Computed values

an isolated pair of neutral Ti and V atoms, lowest electronic state found, relative to the separate atoms
functional: scalar-relativistic r2SCAN
remark: not checked against measurements
interaction energy (0.2 Å apart): 9580.1 eV
interaction energy (0.25 Å apart): 5974.8 eV
interaction energy (0.3 Å apart): 3871.9 eV
interaction energy (0.35 Å apart): 2591.3 eV
interaction energy (0.4 Å apart): 1800.9 eV
interaction energy (0.45 Å apart): 1299.9 eV

a free-standing (011) film of 8 cation layers cut from polar orthorhombic (Pca21) Hf0.5Zr0.5O2, polar axis c, Hf and Zr in alternate planes, with 3 × (O replaced by 2 F) on each face per 37 Å² cell
functional: r2SCAN+rVV10
remark: not checked against measurements
mean bond length of F bound to 3 cations (inside the film): 2.25 Å
mean Bader charge of F bound to 3 cations (inside the film): -0.81 e

a-In-Zn-O (cation ratio In:Zn = 2:1), In atom (bonded to 6 O; to 5 O without the defect; 2.68 Å from the defect) at interstitial H (charge -1; as a hydroxyl; nearest metals In at 2.6 Å, Zn at 2.7 Å, In at 2.7 Å, In at 2.7 Å and Zn at 2.8 Å)
functional: LAK on r2SCAN geometries
remark: such values missed their lab check, which had only other elements; a learned potential made the glass; it may ionize in a larger cell; metals trap two of the electrons, and in HSE06 such forms are almost never as stable as charge +1
quadrupole coupling C_Q of ¹¹⁵In: 158 MHz

threefold-coordinated (sp²) amorphous BN, one Ar atom, deepest energy well in a single cell, centered 3.15 Å from the closest atom of the undisturbed matrix, with a closest contact of 3.16 Å between Ar and B
functional: rev-vdW-DF2 on r2SCAN+rVV10 geometries
remark: not checked against measurements; the glass is a bond-switching model
solution energy (from the free gas, negative if bound): -0.24 eV

a-Al₂O₃ with a surface OH coverage of 7.2 per nm², reaction O-H* + MoCl5 → O-MoCl4* + HCl at a full inhibitor layer of butylphosphonic acid (bound by BuPO3H2 + OH* → PC4H10O3* + H2O; 5.4 per nm²), in-plane cell area 1.11 nm², pressure of the gas 10 Pa
functional: transition-state theory on optB88-vdW//r2SCAN+rVV10
remark: not checked against measurements; from a constrained structure, not a true saddle; one patch of a glass that a learned potential made; the final products' energy is unknown; the reference layer relaxed to a lower form; the slab has a lower form; with estimated vibrations
log10 of the net rate per site in s⁻¹, ignoring competing reactions (250 °C): -90.9
log10 of the net rate per site in s⁻¹, ignoring competing reactions (400 °C): -71.2
log10 of the net rate per site in s⁻¹, ignoring competing reactions (550 °C): -58.7

alpha-quartz SiO2 [P3221], Cr on Si's site, charge -1, spin 3/2, about C2 symmetry, nucleus: O with 1 Si at 1.58 Å and 1 Cr at 1.83 Å, 1.83 Å from the atom with the most spin, mean of 2 alike
functional: r2SCAN on HSE06 geometries
quadrupole coupling eQVzz/h of ¹⁷O: -3.86 MHz
net spin on the atom (in its Voronoi cell): 0.053 electrons

O-atom transfer PtCl₂(CO)(g) + N₂O(g) → PtOCl₂(CO)(g) + N₂(g)
functional: ωB97M-V//ωB97X-D3(BJ)
remark: this method missed its lab check on activation energies; strong spin-orbit coupling is left out
transition-state enthalpy at 298 K (relative to the separated reactants, triplet path, step 2 of 2): 179.1 kJ/mol

fluorinated monoclinic HfO2(001), with 7.6 bridging F per nm², recoil ejection of F from the surface, fluorine at the very top of the slab, attached through 2 F–Hf bonds, recoiling perpendicularly outward, 0 K, 1.06 nm² cell
functional: r2SCAN molecular dynamics
remark: not checked against measurements; the fragment may still share charge with the slab where its flight was stopped
outward kinetic energy left to the F once it has escaped (estimated after a recoil of 8.735 eV): 0.50 eV

gaseous Mo(NtBu)2(NH2), name: amidobis(tert-butylimido)molybdenum
functional: B2GP-PLYP-D3(BJ)//ωB97X-D3(BJ)
remark: not checked against measurements
vertical ionization energy: 6.76 eV
adiabatic ionization energy: 6.25 eV
vertical electron affinity: 0.82 eV
adiabatic electron affinity: 1.05 eV

the gas-phase reaction SbH3 + NH3 → SbH2(NH2) + H2
functional: CCSD(T)//PBE0-D3(BJ)
remark: not checked against measurements
reaction enthalpy at 298 K: 36.6 kJ/mol

MFM capacitor at 0 V (ferroelectric: tetragonal P4mm PbTiO₃ (001), both electrodes: Ag (001)), 17 cation planes thick, ending in TiO2, fcc Ag strained to fit the film, abrupt single-domain model
functional: RPBE on r2SCAN+rVV10 geometries
remark: the same calculation in r2SCAN+rVV10 missed its lab check; the electrode is strained by up to 5.0%; carriers spilled into the film in r2SCAN+rVV10, so barriers and fields reflect a pinned band edge, not the interface; includes any change in the interface's bonding
change in the electron barrier on polarization switching (pointing away from the electrode minus toward it): 1.10 eV

activated complex through which RhCl₃ and Zn(C₂H₅)₂ exchange ligands in the gas phase to form Rh(C₂H₅)Cl₂ and Zn(C₂H₅)Cl, singlet PES
functional: ωB97X-D3(BJ)
magnitude of the imaginary frequency: 74 cm-1
Rh-C distance (additional bond between the two reactants): 2.63 Å
Rh-C Mayer bond order (additional bond between the two reactants): 0.24
Rh-H distance (additional bond between the two reactants): 1.84 Å
Rh-H Mayer bond order (additional bond between the two reactants): 0.18
total Hirshfeld charge on the first reactant's atoms: -0.12 e

elementary step CHNH* + * → CNH* + H* on Ru(0001)
functional: harmonic transition-state theory on rev-vdW-DF2
remark: this method missed its lab check on barriers
log10 of the forward rate constant in s⁻¹ (200 °C): 6.9
log10 of the forward rate constant in s⁻¹ (300 °C): 8.1
log10 of the forward rate constant in s⁻¹ (400 °C): 8.9
log10 of the backward rate constant in s⁻¹ (300 °C, per site at unit coverages): 6.8

bare wurtzite ZnO(10-10), ordered monolayer of the phosphonic acid C4H11O3P (R-PO(OH)2 → RPO3H* + H*, R = butyl, H* on a surface anion)
functional: BEEF-vdW on rev-vdW-DF2 geometries
remark: this kind of calculation missed its lab check; at one density or more, a proton has passed between the heads, so the equation gives their average form; at one density or more, protons moved, so the layer isn't quite the equation's product
packing density with the lowest energy per molecule (out of 2.39, 2.98 and 3.98): 2.98 molecules/nm²

one Cu atom on free-standing monolayer 1H-MoS2 with one S vacancy in the upper face, at 6% biaxial tension, where it lands from above
functional: r2SCAN+rVV10
remark: this method missed its lab check
height above the sheet's mid-plane: 1.57 Å

reaction Al(acac)(CH3)* → Al(acac)* + CH3* on Co(0001), acac: acetylacetonate
functional: harmonic transition-state theory on optB88-vdW//rev-vdW-DF2
remark: the same calculation in rev-vdW-DF2 missed its lab check on barriers
log10 of the forward rate constant in s⁻¹ (200 °C): 1.9
log10 of the forward rate constant in s⁻¹ (300 °C): 3.8
log10 of the forward rate constant in s⁻¹ (400 °C): 5.0
log10 of the backward rate constant in s⁻¹ (300 °C, per site at unit coverages): 3.1

Ga₂O₃ in the amorphous state, Ga atom (bonded to 4 O at 1.85 to 1.87 Å), defect-free, melt-quenched sample 1
functional: LAK on r2SCAN geometries
remark: such values missed their lab check; a learned potential made the glass; the sign means little, as η is near 1
quadrupole coupling C_Q of ⁷¹Ga: 19.7 MHz

hexagonal GeO₂, B hopping between interstitial positions, path: the lowest for long-range travel, charge +1
functional: DFT (r2SCAN)
remark: not checked against measurements
migration barrier: 2.75 eV
migration volume (positive if pressure raises the barrier): -4.4 Å³
slope of the migration barrier with tensile biaxial strain in the (001) plane: 64 meV/%
slope of the migration barrier with tensile strain under uniaxial stress along [100] (minimum over orientations): 6 meV/%
slope of the migration barrier with tensile strain under uniaxial stress along [100] (maximum over orientations): 42 meV/%

Si(100)-(2×1):Br with one Br per dimer Si atom, one impact of a neutral 25 eV Ar atom, incident along the normal, on a line that passes 0.53 Å from Si 2.5 Å below the top and 1.39 Å from Si 3.8 Å below the top, slab at 0 K, depths below the host's highest atom, negative above it
functional: r2SCAN molecular dynamics
remark: one trajectory, not a mean
depth of the projectile (at 37.9 fs): -1.29 Å
depth of the projectile (at 44.1 fs): -0.65 Å
depth of the projectile (at 64.2 fs): 1.08 Å
depth of the projectile (at 86.2 fs): 1.55 Å
depth of the projectile (at 239.2 fs): 0.74 Å
depth of the projectile (at 356.8 fs): -1.32 Å

aqueous conversion of [Sc(C3H2O4)(H2O)4]⁺ (octahedral, singlet, ligand bound by 2 carboxyl O) to [Sc(C3H2O4)(H2O)6]⁺ (square antiprismatic, singlet, ligand bound by 2 carboxyl O), balanced by liquid water; ligand, in any protonation state: malonate
functional: LC-ωPBE-D3(BJ)/SMD//B3LYP-D4 with no outer waters
remark: not checked against measurements
standard Gibbs energy change at 25 °C: 38.1 kJ/mol

GaN with 18.8% cation-site Hf doping compensated by 6.25% cation-site vacancies in the layered-hexagonal (h-BN-type) phase, layers held planar, fully relaxed, single Ga₃₆Hf₉N₄₈ SQS
functional: DFT (PBEsol)
remark: not checked against measurements
lattice constant a: 3.393 Å
lattice constant c: 4.641 Å

an isolated pair of neutral C and Lu atoms, lowest electronic state found, relative to the separate atoms
functional: scalar-relativistic LDA
remark: not checked against measurements
interaction energy (0.2 Å apart): 6866.8 eV
interaction energy (0.25 Å apart): 4160.3 eV
interaction energy (0.3 Å apart): 2702.0 eV
interaction energy (0.35 Å apart): 1822.4 eV
interaction energy (0.4 Å apart): 1258.1 eV
interaction energy (0.45 Å apart): 889.1 eV

InGaZnO₄ in the amorphous state, Ga atom (bonded to 4 O at 1.81 to 1.87 Å) (the higher in coupling of 2 such), defect-free, melt-quenched sample 5
functional: HSE06 on r2SCAN geometries
remark: such values missed their lab check; a learned potential made the glass
quadrupole coupling C_Q of ⁷¹Ga: 17.5 MHz

polar Pca2₁ phase of ZrO₂ with 6.25 cat.% Sc and 6.25 cat.% Ta, fully relaxed, single Zr₂₈Sc₂Ta₂O₆₄ SQS
functional: hybrid DFT (HSE06)
remark: not checked against measurements
computed band gap (counting any defect levels): 5.33 eV

B adlayer on the Cu(111) surface, cell cross-section 0.9 nm^2
functional: r2SCAN+rVV10//rev-vdW-DF2
remark: lies above a mixture of thinner and denser layers in rev-vdW-DF2
mean formation energy per adsorbate (17.7 per nm², against BH3(g) and H2(g)): -0.76 eV
mean formation energy per adsorbate (22.2 per nm², against BH3(g) and H2(g)): -0.80 eV

bare Mo(110), reaction MoO2Cl2 → MoO2Cl* + Cl* at a full inhibitor layer of trichloro(propyl)silane (bound by Si(nPr)Cl3 → SiC3H7* + 3 Cl*; 2.0 per nm²), less one molecule per cell,, 1.54 nm² cell
functional: optB88-vdW//r2SCAN+rVV10
remark: not checked against measurements; the inhibitors move aside, over an unknown barrier; the reference layer relaxed to a lower form
reaction energy (from the separated reactants to the adsorbed products): -3.92 eV

Cu₂O(100) with 5.6×10¹⁴ cm⁻² bridging OH (copper native oxide model), reaction Ru(tmm)(CO)3 → Ru(tmm)(CO)2* + CO (Ru(tmm)(CO)3 = tricarbonyl(trimethylenemethane)ruthenium), in-plane cell area 1.43 nm², pressure of the gas 10 Pa
functional: transition-state theory on rev-vdW-DF2//r2SCAN+rVV10
remark: this method missed its lab check on sticking probabilities; the saddle may be that of another motion
Arrhenius activation energy of the reaction from the adsorbed state (250 °C): 1.46 eV
log10 of the rate constant of the reaction from the adsorbed state in s⁻¹ (250 °C): -2.3
log10 of the reverse rate constant in s⁻¹ (250 °C): 7.3
log10 of the reaction probability per collision (250 °C): -14.9

polar Pca2₁ phase of ZrO₂ with 3.12 cat.% Mg and 3.12 cat.% W, fully relaxed, single Zr₃₀MgWO₆₄ SQS
functional: DFT (r2SCAN)
remark: not checked against measurements
Hill bulk modulus: 186 GPa
Hill shear modulus: 100 GPa

cleavage of chlorine from surface-bound CH₃Cl, with CH₃ and Cl both staying adsorbed, on CoSi₂(111) terminated by silicon
functional: rev-vdW-DF2
remark: not checked against measurements
reaction energy (each species adsorbed separately): -1.39 eV

pristine (001) facet of C54-type TiSi₂, O atom (bonded to H and C, and to Ti of the surface) of intact adsorbed hexafluoroacetylacetone (enol), surface coverage 0.64 nm⁻²
functional: r2SCAN on r2SCAN+rVV10 geometries
remark: the thin slab distorts; the surface is metastable, as it has a lower form
Bader charge of O (ground state): -1.23 e
Bader charge of O (with the core hole, counting its charge): -0.82 e
adsorbate's gain of Bader electrons with the core hole (which overstates the charge transfer): 0.53

β-Si₃N₄, P on the Si site neighboring a H interstitial defect, charge -1, spin 1/2, about C1 symmetry, nucleus: Si with 4 N at 1.74 to 1.75 Å, 3.0 Å from the atom with the most spin
functional: hybrid DFT (HSE06)
remark: this charge is never the stable one
net spin on the atom (in its Voronoi cell): 0.008 electrons
net s spin on the atom (in its PAW sphere): 0.003 electrons
net p spin on the atom (in its PAW sphere): 0.003 electrons
net d spin on the atom (in its PAW sphere): 0.001 electrons

isolated slab with 6 metal-atom layers built from bulk antipolar Pbca ZrO₂ in the (100) orientation, Miller indices referred to a 10.1 × 5.3 × 5.1 Å cell, 1 HCl adsorbed per 27 Å² surface cell on each side
functional: one-shot HSE06 on r2SCAN+rVV10 orbitals and geometries
remark: this method missed its lab check; sensitive to the arrangement of H; the k-mesh can miss a band edge
ionisation energy (from the bulk band edge, mean of both faces): 9.16 eV